pristine In<sub>0.5</sub>Ga<sub>0.5</sub>As (110) facet, Si atom (bonded to 2 N and 2 C) of intact adsorbed SiMe2(NMe2)2, coverage 0.69 × 10¹⁴ cm⁻² | PBEsol ΔSCF on r2SCAN+rVV10 geometries (remark: not checked against measurements; the alloy is an ordered stand-in) | XPS chemical shift of Si 2p3/2 relative to silicon bonded to 2 N and 2 C in gaseous BDMADMS 0.22 eV
bare Co(0001), Si atom (in Cl3Si; bonded to 3 Cl, and to 3 Co of the surface) of the adsorbed product of the step SiCl4 → SiCl3* + Cl*, coverage 1.19 per nm² | r2SCAN ΔSCF on r2SCAN+rVV10 geometries (remark: not checked against measurements; the product may have lower forms) | Si 2p3/2 BE shift from Si with 4 bonded Cl neighbors in SiCl<sub>4</sub> vapor (WF of the adsorbate-free surface added) -3.85 eV | Si 2p3/2 binding-energy shift excluding final-state relaxation, with the pre-adsorption surface work function added (reference: Si bonded to 4 Cl in gas-phase SiCl<sub>4</sub>) -0.96 eV | final-state (FS) term of the Si 2p3/2 CLS (ref. Si bound to 4 Cl in SiCl<sub>4</sub> gas, adsorbate-free surface WF added) -2.89 eV
bare Cu(110), Si atom (in ClH2Si; bonded to 2 H and Cl, and to 5 Cu of the surface) of the adsorbed product of the step SiH2Cl2 → SiH2Cl* + Cl*, coverage 0.93 per nm² | r2SCAN ΔSCF on r2SCAN+rVV10 geometries (remark: not checked against measurements; the product may have lower forms) | work-function-corrected Si 2p3/2 BE shift (adsorbate-free surface Φ added) relative to Si coordinated by 2 H and 2 Cl in gas-phase SiH<sub>2</sub>Cl<sub>2</sub> -3.69 eV | initial-state ΔBE of Si 2p3/2 (reference: Si bonded to 2 H and 2 Cl in SiH<sub>2</sub>Cl<sub>2</sub> vapor, work function of the adsorbate-free surface added) -0.21 eV | final-state (screening) part of the Si 2p3/2 shift (relative to Si bonded to 2 H and 2 Cl in gaseous SiH2Cl2, after adding the adsorbate-free surface's work function) -3.48 eV
bare Ge(100), with buckled dimers (p(2×2)), Si atom (in Cl5Si2; bonded to 3 Cl and Si) of reacted Si2Cl6 (split into Cl5Si2 (on Ge) and Cl (on Ge)), coverage 0.78 per nm² | PBEsol ΔSCF on r2SCAN+rVV10 geometries (remark: not checked against measurements; other products may be lower) | Si 2p3/2 binding energy minus that of Si bonded to 3 Cl and Si in gaseous Si<sub>2</sub>Cl<sub>6</sub> -1.69 eV
bare monoclinic HfO2(-111), Si atom (in Cl3Si; bonded to 3 Cl, and to O of the surface) of the adsorbed product of the step SiCl4 → SiCl3* + Cl*, coverage 0.76 per nm² | PBEsol ΔSCF on r2SCAN+rVV10 geometries (remark: not checked against measurements; the product may have lower forms) | Si 2p3/2 core-level shift with respect to Si bound to 4 Cl atoms in gaseous SiCl<sub>4</sub> -1.41 eV
adsorbate-free (100) surface of Si<sub>0.5</sub>Ge<sub>0.5</sub> with p(2×2)-ordered tilted dimers, Si atom (bonded to 2 N and 2 C) of intact adsorbed SiMe2(NMe2)2, coverage 0.82 × 10¹⁴ cm⁻² | HSE06 ΔSCF on r2SCAN+rVV10 geometries (remark: not checked against measurements; one random arrangement of the alloy; at best metastable, as a reacted form is lower) | XPS chemical shift of Si 2p3/2 relative to silicon bonded to 2 N and 2 C in gaseous BDMADMS 0.83 eV
unpassivated silicon (100) in the p(2×2) tilted-dimer structure, Si atom (in Cl2Si; bonded to 2 Cl, and to 2 Si of the surface) of the adsorbed product of the step SiCl3* → SiCl2* + Cl* (earlier: Si2Cl6 dissociates at its bond to SiCl3; SiCl3 = trichlorosilyl), coverage 0.85 × 10¹⁴ cm⁻² | HSE06 ΔSCF on r2SCAN+rVV10 geometries (remark: not checked against measurements; the product may have lower forms) | Si 2p3/2 binding energy minus that of Si bonded to 3 Cl and Si in gaseous Si<sub>2</sub>Cl<sub>6</sub> -2.99 eV
clean C54-TiSi<sub>2</sub>(001), Si atom (bonded to 2 Si and 2 Ti of the surface) of reacted SiI4 (split into Si (on Si and Ti) and 4 × I (on Ti)), coverage 0.64 × 10¹⁴ cm⁻² | RPBE ΔSCF on r2SCAN+rVV10 geometries (remark: not checked against measurements; the thin slab distorts; the surface is metastable, as it has a lower form; other products may be lower) | Si 2p3/2 BE shift from Si with 4 bonded I neighbors in SiI<sub>4</sub> vapor (WF of the adsorbate-free surface added) -6.51 eV
hydroxylated m-ZrO<sub>2</sub>(-111) at a bridging OH coverage of 4.5 nm⁻², Si atom (in C4H13N2Si; bonded to H and 2 N, and to O of the surface) of the adsorbed product of the step O-H* + SiH(NMe2)3 → O-SiH(NMe2)2* + HNMe2, coverage 0.75 × 10¹⁴ cm⁻² | HSE06 ΔSCF on r2SCAN+rVV10 geometries (remark: not checked against measurements; the product may have lower forms) | Si 2p3/2 core-electron binding-energy shift relative to Si with H and 3 N neighbours in gas-phase SiH(NMe2)3 -0.12 eV
alpha-quartz SiO<sub>2</sub>(0001) bearing 9.7 geminal silanol groups per square nanometer, Si atom (bonded to 2 F, and to O of the surface) of intact adsorbed SiF2, coverage 0.70 × 10¹⁴ cm⁻² | r2SCAN ΔSCF on r2SCAN+rVV10 geometries (remark: not checked against measurements) | Si 2p3/2 core-level shift with respect to Si bound to 2 F atoms in gaseous SiF<sub>2</sub> -2.19 eV | initial-state contribution to the Si 2p3/2 core-level shift relative to Si bonded to 2 F in gas-phase SiF<sub>2</sub> -0.80 eV | final-state contribution to the Si 2p3/2 core-level shift relative to Si bonded to 2 F in gas-phase SiF<sub>2</sub> -1.39 eV
pristine Cu<sub>2</sub>O (111) facet, Si atom (in SiH3; bonded to 3 H, and to 3 Cu of the surface) of reacted Si2H6 (split into SiH3 (on Cu and O) and SiH3 (on Cu)), coverage 0.81 × 10¹⁴ cm⁻² | PBEsol ΔSCF on r2SCAN+rVV10 geometries (remark: not checked against measurements; another termination may be more stable; the surface is metastable, as it has a lower form; includes a rearrangement of the slab; other products may be lower) | Si 2p3/2 binding energy minus that of Si bonded to 3 H and Si in gaseous Si<sub>2</sub>H<sub>6</sub> -1.19 eV
adsorbate-free Ru(0001), Si atom (bonded to 3 O and C) of intact adsorbed Si(nPr)(OMe)3, coverage 0.63 × 10¹⁴ cm⁻² | PBEsol ΔSCF on r2SCAN+rVV10 geometries (remark: not checked against measurements) | core-level Si 2p3/2 binding-energy shift (relative to Si bonded to 3 O and C in gaseous Si(nPr)(OMe)3, after adding the adsorbate-free surface's work function) 0.42 eV
distorted cubic TaN(100) without adsorbates, Si atom (bonded to H and 3 N, and to N of the surface) of intact adsorbed SiH(NMe2)3, coverage 0.65 × 10¹⁴ cm⁻² | RPBE ΔSCF on r2SCAN+rVV10 geometries (remark: not checked against measurements; the thin slab distorts; the surface is metastable, as it has a lower form; the slab is probably too thin, so it may be 0.4 eV off) | core-level Si 2p3/2 binding-energy shift (relative to Si bonded to H and 3 N in gaseous SiH(NMe2)3, after adding the adsorbate-free surface's work function) -1.05 eV
hydroxylated (0001) surface of wurtzite ZnO with 5.6 bridging OH groups per nm², Si atom (in SiH2; bonded to 2 H, and to 2 O of the surface) of reacted SiH2I2 (split into SiH2 (on O) and 2 × I (on Zn)), coverage 0.92 × 10¹⁴ cm⁻² | r2SCAN ΔSCF on r2SCAN+rVV10 geometries (remark: not checked against measurements; the slab has an unscreened polarization field; other products may be lower) | ΔBE(Si 2p3/2) vs. Si bonded to 2 H and 2 I in SiH<sub>2</sub>I<sub>2</sub>(g) -3.33 eV | initial-state effect on the Si 2p3/2 XPS shift from Si bound to 2 H and 2 I in the free SiH<sub>2</sub>I<sub>2</sub> molecule -2.75 eV | Si 2p3/2 binding energy shift due to final-state effects (reference: Si attached to 2 H and 2 I in an isolated SiH<sub>2</sub>I<sub>2</sub> molecule) -0.58 eV
pristine AlN (10-10) facet, Si atom (bonded to 2 H and 2 I, and to N of the surface) of intact adsorbed SiH2I2, coverage 1.08 × 10¹⁴ cm⁻² | PBEsol ΔSCF on r2SCAN+rVV10 geometries (remark: not checked against measurements; at best metastable, as a reacted form is lower) | ΔBE(Si 2p3/2) vs. Si bonded to 2 H and 2 I in SiH<sub>2</sub>I<sub>2</sub>(g) -1.23 eV
gaseous disilane (Si2H6), Si atom (bonded to 3 H and Si; one of 2 alike), isolated gas-phase molecule | CCSD(T) with a fixed core hole on r2SCAN+rVV10 geometries | Si 2p3/2 core-level shift with respect to Si bound to 4 H atoms in gaseous SiH<sub>4</sub> -0.51 eV